First-principles data

formula; case; method; isotropic ¹³C hyperfine coupling constant [MHz]; b(¹³C) (where A∥ = a + 2b) [MHz]; site spin magnetisation (Voronoi-cell integration) [electrons]; s-projected spin magnetization within the atom's PAW sphere [electrons]; PAW-sphere p spin population of the atom [electrons]
4H-CSi; rhodium substituting for silicon (RhSi), 4H polytype, charge 0, spin 1/2, on the hexagonal site of Si, about Cs symmetry, nucleus: C with 3 Si at 1.84 to 1.85 Å and 1 Rh at 2.06 Å, 2.06 Å from the atom with the most spin; HSE06; 48.0; 17.1; 0.187; 0.009; 0.091